Simulation summary

[HSE06 on r2SCAN geometries] amorphous GaZnO_x (Ga/Zn = 1/1), O atom (bonded to 2 Ga and 1 Zn at 1.81 to 1.94 Å), quenched structure 7, no defects (remark: such values missed their lab check; a learned potential made the glass): quadrupole coupling C_Q of ¹⁷O = 5.43 MHz
[HSE06 on r2SCAN geometries] amorphous In-Ga oxide (In:Ga = 1:5), O atom (bonded to 3 Ga at 1.82 to 1.97 Å), defect-free, quenched sample 4 (remark: such values missed their lab check; a learned potential made the glass): quadrupole coupling C_Q of ¹⁷O = 4.85 MHz
[r²SCAN] amorphous GaZnO_x (Ga/Zn = 2/1), O atom (bonded to 2 Ga and 1 Zn; 2.98 Å from the defect) at an O vacancy holding one H (charge +1; as H on metal; the missing O was bonded to 2 Ga and 1 Zn; nearest metals Ga at 1.6 Å, Zn at 2.4 Å, Ga at 2.4 Å, Ga at 3.1 Å and Ga at 3.1 Å) (remark: such values missed their lab check; a learned potential made the glass): quadrupole coupling C_Q of ¹⁷O = 4.96 MHz, field-gradient asymmetry η = 0.59
[HSE06 on r2SCAN geometries] amorphous Ga-Zn oxide (Ga:Zn = 5:1), O atom (bonded to 3 Ga; 2.98 Å from the defect) at an O vacancy (charge +2; the missing O was bonded to 3 Ga; nearest metals Ga at 2.2 Å, Ga at 2.5 Å, Ga at 2.6 Å, Ga at 3.1 Å and Zn at 3.1 Å) (remark: such values missed their lab check; a learned potential made the glass): quadrupole coupling C_Q of ¹⁷O = 6.23 MHz
[r²SCAN] a-InGaZnO (In:Ga:Zn = 1:4:1), O atom (bonded to 3 Ga at 1.81 to 1.91 Å), quenched structure 8, no defects (remark: such values missed their lab check; a learned potential made the glass): quadrupole coupling C_Q of ¹⁷O = 5.17 MHz, field-gradient asymmetry η = 0.20
[r²SCAN] amorphous InGaO_x (In/Ga = 1/2), O atom (bonded to 2 In and 1 Ga; 3.68 Å from the defect) at interstitial H (charge -1; as H on metal; nearest metals In at 1.7 Å, In at 2.3 Å, Ga at 3.0 Å, In at 3.1 Å and Ga at 3.1 Å) (remark: such values missed their lab check; a learned potential made the glass; usually not the lowest form at this charge): quadrupole coupling C_Q of ¹⁷O = 4.03 MHz, field-gradient asymmetry η = 0.28
[r²SCAN] a-InGaZnO (In:Ga:Zn = 3:2:1), O atom (bonded to 3 In and 1 Ga; 3.84 Å from the defect) at an O vacancy holding one H (charge -1; as H on metal; the missing O was bonded to 1 In, 1 Ga and 1 Zn; nearest metals In at 1.7 Å, Ga at 1.8 Å, Ga at 2.7 Å, Ga at 3.1 Å and In at 3.7 Å) (remark: such values missed their lab check; a learned potential made the glass; metals trap two of the electrons, and in HSE06 such forms are almost never as stable as charge +1; includes a lasting rearrangement of the glass): quadrupole coupling C_Q of ¹⁷O = -2.07 MHz, field-gradient asymmetry η = 0.65
[HSE06 on r2SCAN geometries] a-InGaZnO (In:Ga:Zn = 2:1:3), O atom (bonded to 2 Ga and 1 Zn; to 1 Ga and 2 Zn without the defect; 2.78 Å from the defect) at an O vacancy with one H 2.2 Å away (charge -1; as H on metal; the missing O was bonded to 1 Ga and 2 Zn; the metals nearest to the vacant site are In at 1.6 Å, In at 1.8 Å, Ga at 2.5 Å, Zn at 2.6 Å and Zn at 3.2 Å) (remark: such values missed their lab check; a learned potential made the glass; the structure isn't a minimum in HSE06; metals trap two of the electrons, and in HSE06 such forms are almost never as stable as charge +1; includes a lasting rearrangement of the glass): quadrupole coupling C_Q of ¹⁷O = 5.40 MHz
[HSE06 on r2SCAN geometries] a-InGaZnO (In:Ga:Zn = 2:3:1), O atom (bonded to 2 In, 1 Ga and 1 Zn; 2.84 Å from the defect) at an O vacancy holding one H (charge +1; as H on metal; the missing O was bonded to 2 In, 1 Ga and 1 Zn; nearest metals Ga at 2.1 Å, In at 2.2 Å, Zn at 2.3 Å, In at 2.9 Å and Ga at 3.5 Å) (remark: such values missed their lab check; a learned potential made the glass): quadrupole coupling C_Q of ¹⁷O = 3.15 MHz
[r²SCAN] a-InGaZnO (In:Ga:Zn = 10:1:1), O atom (bonded to 3 In; 3.26 Å from the defect) at an O vacancy holding one H (charge +1; as H on metal; the missing O was bonded to 4 In; nearest metals In at 2.1 Å, In at 2.1 Å, In at 2.5 Å, In at 2.9 Å and Zn at 3.7 Å) (remark: such values missed their lab check; a learned potential made the glass): quadrupole coupling C_Q of ¹⁷O = 4.58 MHz, field-gradient asymmetry η = 0.31
[HSE06 on r2SCAN geometries] a-InGaZnO (In:Ga:Zn = 2:1:2), O atom (bonded to 1 Ga and 3 Zn at 1.90 to 2.05 Å), quenched structure 5, no defects (remark: such values missed their lab check; a learned potential made the glass): quadrupole coupling C_Q of ¹⁷O = 3.15 MHz
[HSE06 on r2SCAN geometries] InGaZnO4 (amorphous, quench rate = 3 K/ps), O atom (neighbours Ga at 1.85 Å (which has 4 O), Zn at 1.90 Å (3 O), In at 2.15 Å (5 O); 2.75 Å from the defect) at an O vacancy holding one H (charge +1; as H on metal; the missing O was bonded to 1 In, 1 Ga and 1 Zn; nearest metals Ga at 1.9 Å, Zn at 1.9 Å, In at 2.2 Å, Ga at 3.5 Å and Ga at 3.5 Å) (remark: such values missed their lab check; a learned potential made the glass): quadrupole coupling C_Q of ¹⁷O = 5.50 MHz, field-gradient asymmetry η = 0.33
[r²SCAN] amorphous GaZnO_x (Ga/Zn = 1/5), O atom (bonded to 4 Zn at 1.85 to 2.06 Å), quenched structure 3, no defects (remark: such values missed their lab check; a learned potential made the glass): quadrupole coupling C_Q of ¹⁷O = 1.93 MHz, field-gradient asymmetry η = 0.32
[r²SCAN] amorphous In-Zn oxide (In:Zn = 2:1), O atom (bonded to 1 In and 2 Zn at 1.91 to 2.10 Å), defect-free, quenched sample 5 (remark: such values missed their lab check; a learned potential made the glass): quadrupole coupling C_Q of ¹⁷O = 3.94 MHz, field-gradient asymmetry η = 0.63
[HSE06 on r2SCAN geometries] glassy Ga2O3, O atom (bonded to 3 Ga at 1.86 to 1.94 Å) (the lower in coupling of 2 such), quenched structure 6, no defects (remark: such values missed their lab check; a learned potential made the glass): quadrupole coupling C_Q of ¹⁷O = 5.49 MHz
[LAK on r2SCAN geometries] a-InGaZnO (In:Ga:Zn = 1:3:6), O atom (bonded to 1 Ga and 3 Zn; 2.91 Å from the defect) at interstitial H (charge -1; as H on metal; nearest metals Zn at 1.6 Å, Zn at 1.7 Å, Zn at 2.9 Å, Zn at 3.1 Å and Zn at 3.2 Å) (remark: such values missed their lab check; a learned potential made the glass; usually not the lowest form at this charge; includes a lasting rearrangement of the glass): quadrupole coupling C_Q of ¹⁷O = 1.79 MHz